Simulation summary

tetragonal Cs2MgH4 in I4/mmm, under uniaxial strain of +1.6% in the [100] direction by HSE06 → lowest Γ-point phonon frequency excluding acoustic modes (imaginary reported as negative) 59.90 cm^-1
monoclinic Ge2BiSbSe5 in Cm, under uniaxial strain of +1% in the [100] direction, other dimensions fixed by evGW@r2SCAN → computed VBM–CBM gap 0.36 eV
rhombohedral NaB2NbO6 in R-3 by PBEsol → volume 11.0 Å³ per atom
orthorhombic Cs2Pt3Te4 in Fmmm by PBEsol → S-wave velocity of the polycrystalline material 0.964 km s⁻¹, ΘD (elastic) 100.3 K